CaMnSb2 (I4/mmm), at 8 GPa / GGA-PBEsol / calculated band gap E$_g$: 0.00 eV
Bi$_4$NO$_4$Br (C2/m, monoclinic), [010] axis strained uniaxially by -4.5% / HSE06@PBE / calculated band gap E$_g$: 1.46 eV
NbHf$_2$TiSi$_8$ (Pmm2, orthorhombic), cell parameters taken from TiTa$_2$NbSi$_8$ / r2SCAN meta-GGA / density of states N(E) averaged over approximately E$_F$ ± 0.4 eV: 0.296 states/eV per atom
Cd$_8$Se$_5$Te$_3$ (P3m1, trigonal), under biaxial strain of -3% in the (0001) plane, other dimensions fixed / GGA-PBEsol / average in-plane normal stress (+ tensile, − compressive): -3.636 GPa
AlScY$_2$N$_4$ (Cm, monoclinic) / GGA-PBEsol / calculated band gap E$_g$: 0.49 eV
Hf$_2$Ba$_3$Te$_7$ (I4/mmm, tetragonal) / GGA-PBE (remark: doubtful: it includes the strain energy of another functional's geometry) / E$_f$: -1.17 eV atom⁻¹
Fe2SbCl, sheet / GGA-PBEsol (remark: doubtful) / work function: 4.94 eV
Ba2PdWO6 (Fm-3m) / MACE-MPA-0 (machine-learned potential) / second-order elastic constant C$_{11}$: 96.45 GPa / second-order elastic constant C$_{12}$: 134.3 GPa / second-order elastic constant C$_{44}$: 43.78 GPa
Sn$_2$Fe$_3$Mn$_3$ (P-6m2, hexagonal), +1.5% isotropic strain within the (0001) plane / AM05 / magnetic moment per atom: 1.55 μB/atom
HfVTiO6 (P3m1), at 15 GPa / CHGNet 0.3.0 (machine-learned potential) / average volume per atom: 9.3 Å³ per atom
Pt$_3$TeS$_2$Se$_3$, 2D sheet, in-plane ε$_{xx}$ = ε$_{yy}$ = -1% / GGA-PBEsol / mean nearest-neighbour (NN) spacing: 2.449 Å / out-of-plane distance between the outermost atoms: 2.842 Å / minimum first-shell distance around S: 2.388 Å / maximum first-shell S–neighbour separation r$_{max}$: 2.388 Å
Zr$_2$FeAuF$_{11}$ (C2/m, monoclinic) / r2SCAN meta-GGA / largest local spin magnetic moment μ$_{spin}$: 3.730 μ_B
ZrSi$_7$C$_8$ (P3m1, trigonal) / HSE06@PBE / calculated E$_g$^dir: 1.846 eV
TiSi6C7 (R3m) / GFN1-xTB (tight binding) / electron band mass: 1.67 m_e
Ti4VCN4 (Immm), -1.5% biaxial strain in the (001) plane, other dimensions held / PET-OMAD-S (machine-learned potential) / strain-induced change in total energy: 8.909 meV per atom / average in-plane normal stress (+ tensile, − compressive): -10.42 GPa
MoWTaP$_3$ (Amm2, orthorhombic), [100] axis strained uniaxially by -1.2% / GGA-PBEsol / density of states N(E) averaged over approximately E$_F$ ± 0.2 eV: 0.409 states/eV per atom / strain-induced change in total energy: 2.272 meV per atom / stress along the uniaxial loading direction (positive for tension): -4.300 GPa
CrWRuN$_3$ (P3m1, trigonal) / MACE-MPA-0 (machine-learned potential) / average volume per atom: 9.8 Å³ per atom
MoCuKN$_2$ (P-4m2, tetragonal), [100] axis strained uniaxially by -1% / GGA-PBE / c: 6.269 Å / ρ$_{calc}$: 4.506 g/cm³ / mean nearest-neighbour (NN) spacing: 2.203 Å / minimum first-shell distance around Cu: 2.041 Å / maximum first-shell Cu–neighbour separation r$_{max}$: 2.058 Å / mean transverse normal strain: 0.295 %
titanium orthosilicate (TiSiO$_4$) (I-4, tetragonal), cell parameters taken from GeSiO$_4$ / GGA-PBE / calculated band gap E$_g$: 4.29 eV
Sn$_2$Ge$_2$Se$_3$Te (Pm, monoclinic), strained +1.12% in shear between [010] and [001] / GW (G₀W₀@PBE) / calculated band gap E$_g$: 0.81 eV
NbTaN$_2$ (P-6m2, hexagonal), P-6m2 ordering, 50% unlike pairs / PET-MAD-S 1.6 (machine-learned potential) / energy per atom referenced to the P-3m1-ordered phase with 25% unlike pairs: -4.359 meV per atom
V$_2$CsP$_2$ (I4/mmm, tetragonal) / SCAN / density of states N(E) averaged over approximately E$_F$ ± 0.2 eV: 0.777 states/eV per atom
Mo$_3$N$_2$ (R3m, rhombohedral) / r2SCAN+rVV10 / average volume per atom: 11.2 Å³ per atom
Sn$_2$SrMg$_2$S$_5$ (I4/mmm, tetragonal) / GGA-PBE / E$_f$: -1.09 eV atom⁻¹